Calculated properties

1. Ru3 adsorbed on NH2-terminated α-cristobalite SiO2(101) with 4.9 groups per nm², unreacted with the surface: DFT (PBEsol) (remark: the same calculation in r2SCAN+rVV10 missed its lab check; may include a change of the surface itself; rests on an intact structure that is metastable against reacting with the surface; the surface is metastable, as it has a lower form) energy of the heaped or upright form less the flat-lying form -0.15 eV
2. fluorine-terminated m-HfO2(-111) with a F surface density of 18.3 nm⁻², ligand transfer F* + In(CH3)3 → CH3* + InF(CH3)2, which hands CH3 to a top Hf atom (originally bonded to 5 F and 3 O), 1.31 nm² cell: transition-state theory on ωB97M-V//r²SCAN+rVV10 (remark: r2SCAN+rVV10 missed its lab check on barriers; a barrierless path may exist; a lower path may exist; the products lie above the transition state; the starting site has a lower form; the surface is metastable, as it has a lower form) log10 of the rate of crossing the barrier in s⁻¹ (from the gas at 1 Torr, per free site, 150 °C) -0.3, log10 of the rate of crossing the barrier in s⁻¹ (from the gas at 1 Torr, per free site, 250 °C) -0.3, log10 of the rate of crossing the barrier in s⁻¹ (from the gas at 1 Torr, per free site, 350 °C) -0.3, log10 of the rate constant of crossing the barrier in s⁻¹ (from the adsorbed state, 150 °C) 4.5, log10 of the rate constant of crossing the barrier in s⁻¹ (from the adsorbed state, 250 °C) 5.8, log10 of the rate constant of crossing the barrier in s⁻¹ (from the adsorbed state, 350 °C) 6.6
3. IGZO (P2/m, No. 10), O vacancy defect paired with a substitutional Al impurity at the Zn site, with its cations ordered, on the O site with 2 Ga + 2 Zn neighbours at a mean 2.03 Å, net spin 1 μB at charge +2 and 0 μB at charge +1, in a metastable form at charge +2: DD-r²SCAN + one-dimensional multiphonon theory with HSE06 coupling (remark: one charge is never the lowest (negative U); the pair isn't bound at some charges; depends on where the coupling is taken; such values missed their lab check badly, and real capture can be far faster) direct multiphonon capture cross-section at 300 K (hole capture at charge +1) 2e-20 cm²
4. gaseous SnCl⁺, singlet, cation of: tin monochloride: ωB97X-D3(BJ) Hirshfeld charge on the Sn atom 1.03 e, Hirshfeld charge on the Cl atom -0.03 e